Compound & System & Functional & Remark & Work function after adsorption [eV] \\
\hline
bare Co(0001) surface & intact adsorbed BuNH2, coverage 1.19 per nm² & r2SCAN on r2SCAN+rVV10 geometries & - & 3.75 \\
Ru(0001) slab with an ordered (2×2) overlayer of O adatoms in threefold hcp positions (¼ monolayer) & intact adsorbed SiH2, coverage 0.99 per nm² & r2SCAN on r2SCAN+rVV10 geometries & a bond of the surface opens & 5.31 \\
clean NiSi(010) slab (Miller indices referred to the Pnma cell with b shortest) & intact adsorbed Hf(NEtMe)4, coverage 0.44 per nm² & r2SCAN on r2SCAN+rVV10 geometries & the thin slab distorts; the surface is metastable, as it has a lower form & 3.39 \\
bare Ta(110) & reacted GeH4 (split into GeH (on Ta) and 3 × H (on Ta)), coverage 0.81 per nm² & r2SCAN on r2SCAN+rVV10 geometries & other products may be lower & 4.83 \\
bare Cu(111) & intact adsorbed C2H2, coverage 1.14 per nm² & r2SCAN on r2SCAN+rVV10 geometries & - & 4.39 \\
p(2×2)-O/Ir(111) (0.25 ML, fcc hollow) & reacted TiBr4 (split into Br3Ti (on Ir and O) and Br (on Ir)), coverage 0.98 per nm² & r2SCAN on r2SCAN+rVV10 geometries & other products may be lower & 5.95 \\
Si-terminated bare CoSi$_2$(111) surface (outermost trilayer Si-Co-Si) & intact adsorbed NiCp2, coverage 0.91 per nm² & r2SCAN on r2SCAN+rVV10 geometries & partly dissociated, with a bond stretched by over 18% & 3.92 \\